Computed values

In3Ga21Te10Br2S12 (P3, #143), close pair / PBEsol+D3(BJ) (remark: doubtful: it includes the strain energy of another functional's geometry) / energy of the pair relative to the two isolated defects 0.146 eV
Ta2AlRh5 (P4/mmm, #123), far pair / PET-OMAD-S (machine-learned potential) / energy of the pair relative to the two isolated defects 0.736 eV
In2Ga5GeP2As6 (Amm2, #38), far pair / GGA-PBEsol (remark: doubtful) / energy of the pair relative to the two isolated defects 0.034 eV
Ag9Ga2Sn16 (Cm, #8), far pair / r²SCAN (remark: doubtful) / energy of the pair relative to the two isolated defects -0.010 eV
W2Mo2Si6GeC9 (Pm), close pair / r²SCAN (remark: doubtful: the cell's symmetry or starting geometry may have kept it from a lower structure) / energy of the pair relative to the two isolated defects -1.049 eV
MoW5S3Te9 (Cm), far pair / B3LYP (remark: doubtful: it includes the strain energy of another functional's geometry) / energy of the pair relative to the two isolated defects -0.003 eV
Pd6Bi5AsSb2 (P1, #1), middle pair / r²SCAN (remark: doubtful: it includes the strain energy of another functional's geometry) / energy of the pair relative to the two isolated defects -0.161 eV
Zn4NiP7 (P1, #1), middle pair / GGA-PBEsol (remark: doubtful: the reference from which the result counts may be unsound) / energy of the pair relative to the two isolated defects -0.727 eV